Task: estimate the r2SCAN result for an O atom (bonded to 4 In; 3.70 Å from the defect) at interstitial H (charge -1; as H on metal; nearest metals Zn at 1.6 Å, In at 2.0 Å, Zn at 2.8 Å, Zn at 3.5 Å and Zn at 3.6 Å) in amorphous indium gallium zinc oxide with an atomic ratio of In:Ga:Zn = 2:1:2 (remark: not checked against measurements; a learned potential made the glass; usually not the lowest form at this charge; without the cell's charged background, about 0.2 eV higher per unit of positive charge; with the core hole its sign may differ).
Answer: initial-state O 1s binding-energy shift (relative to its element's mean in the defect-free film) -0.03 eV and initial-state O 1s binding-energy shift (relative to the same atom without the defect) -0.05 eV

Task: estimate the HSE06-D3//r2SCAN+rVV10 result for SrO-terminated tetragonal SrTiO3(001), hydroxylated with 3.3 two-Sr-bridging OH and 3.3 lattice OH per nm², with H2O adsorbed (coverage 0.83 per nm², intact) (remark: not checked against measurements; the real surface's reconstruction is left out; the surface is metastable, as it has a lower form).
Answer: adsorption energy (negative if bound) -0.86 eV

Task: estimate the DD-PBE0 on HSE06 geometries result for nitrogen in an interstitial position in zinc-blende gallium arsenide (space group F-43m) (charge 0, spin 1/2, about C2v symmetry, nucleus: As with 4 Ga at 2.47 to 2.56 Å, 3.88 Å from the atom with the most spin, mean of 2 alike) (remark: the isotropic part lacks core polarization).
Answer: isotropic ⁷⁵As hyperfine coupling a 34.7 MHz and axial ⁷⁵As hyperfine coupling b (A∥ = a + 2b) 1.68 MHz

Task: estimate the r2SCAN+rVV10 result for the reaction Mo(NtBu)2(NMe2)2 → Mo(NtBu)2(NMe2)* + NMe2* (Mo(NtBu)2(NMe2)2 = bis(tert-butylimido)bis(dimethylamido)molybdenum) on bare Cu(111) (1.48 nm² cell) (remark: this method missed its lab check on barriers).
Answer: activation barrier (from the adsorbed state) 0.83 eV and transition-state energy (relative to the separated reactants) -1.14 eV

Q: What does r2SCAN+rVV10 give for the band of the symmetric C-H stretch of CH3 bonded to Si (3 modes per cell) at the reacting site after the step O-H* + SiMe3(NMe2) → O-SiMe3* + HNMe2 on hydroxylated (-111)-oriented monoclinic HfO2 surface with 2.3 × 10¹⁴ terminal and 2.3 × 10¹⁴ bridging OH per cm² (1.3 nm² cell) (remark: such values missed their lab check in r2SCAN+rVV10; the product may have lower forms)?
A: The harmonic wavenumber (intensity-weighted mean) is 2999 cm-1, the anharmonic wavenumber (Morse estimate) is 2872 cm-1 and the harmonic wavenumber with D in place of H is 2156 cm-1.

Q: What does r2SCAN+rVV10 give for Sr-doped monoclinic Hf0.5Zr0.5O2 (P21/c) with Sr on 6.25% of cation sites and charge-compensating vacancies on 3.12% of O sites (stress-free, one quasi-random Hf15Zr15Sr2O62 cell)?
A: The mean Born effective charge of Sr is 2.67 e, the mean Born effective charge of Hf is 5.13 e, the mean Born effective charge of Zr is 5.19 e and the mean Born effective charge of O is -2.58 e.

Task: estimate the r2SCAN-D4//ωB97X-D3(BJ) result for the dissociation of an isolated MoOCl2 molecule into MoCl2 and O⁻ upon capture of a free electron (remark: not checked against measurements).
Answer: thermochemical threshold energy at 0 K 5.29 eV

Q: What does a mean-field microkinetic model on optB88-vdW//rev-vdW-DF2 (worse than guessing on published processes) give for Ru growth on Ru(10-15) by thermal ALD with alternating pulses of Ru(acac)2(CO)2 and O3 (doses: 10 Pa for 2 s then 100 Pa for 10 s, with 5 s purges, acac: acetylacetonate) (remark: this model missed its lab check; every site acts as a step edge in the model; the precursor already loosens a ligand as it lands; the model has no sink for the precursor's carbon, so any that stays limits growth; no sign that the precursor is stable; saturation is unsure, as dense layers rebuild the surface)?
A: The highest temperature of the ALD window (scanned from 50 to 400 °C) is 400 °C.

Q: What does PBEsol give for the band of the rock of SiH3 bonded to Ge (2 modes per cell) at the reacting site after the step SiH4(g) → SiH3* + H* (at the two atoms of one dimer (bare Si and bare Ge)) on otherwise H-passivated Si(001)-(2×1) surface (2.4 nm² cell) (remark: not checked against measurements; the product may have lower forms; rough, from few k-points)?
A: The infrared intensity (per cell, summed over both in-plane directions) is 23 km/mol.

Q: What does r2SCAN-D4//ωB97X-D3(BJ) give for the gas-phase dissociative electron attachment e⁻ + B(SH)3 → B(SH)2 + SH⁻ (remark: not checked against measurements)?
A: The thermochemical threshold energy at 0 K is 1.88 eV.

Task: estimate the collision-limit rate theory on PW6B95-D3(BJ)//ωB97X-D3(BJ) result for the gas-phase ligand exchange Mo(N(CH3)2)4 + Al(CH3)2Cl → Mo(N(CH3)2)3Cl + Al(N(CH3)2)(CH3)2 (remark: not checked against measurements; no saddle was found, and the real rate may be far lower).
Answer: log10 of an upper bound on the rate constant in cm³ molecule⁻¹ s⁻¹ (100 °C, high-pressure limit) -10.1, log10 of an upper bound on the rate constant in cm³ molecule⁻¹ s⁻¹ (200 °C, high-pressure limit) -9.9, log10 of an upper bound on the rate constant in cm³ molecule⁻¹ s⁻¹ (300 °C, high-pressure limit) -9.8 and log10 of an upper bound on the rate constant in cm³ molecule⁻¹ s⁻¹ (400 °C, high-pressure limit) -9.7

Q: What does HSE06+rVV10 on r2SCAN+rVV10 geometries give for single W atom on freestanding 1H-phase MoSe2 monolayer with both Se atoms removed from each of two neighbouring columns (remark: the same calculation in r2SCAN+rVV10 missed its lab check; a lower state that displaces an atom of the sheet isn't counted)?
A: The binding energy (at its deepest site, against the free atom, positive if bound) is 6.64 eV and the energy relative to an adatom on the pristine sheet (at its deepest site) is -5.08 eV.